First-principles data

Al3GaSe4TeS (space group Pm) / HSE06 / mixing enthalpy with respect to Pmm2 Ga4Se4TeS and Pmm2 Al4Se4TeS 0.961 meV/atom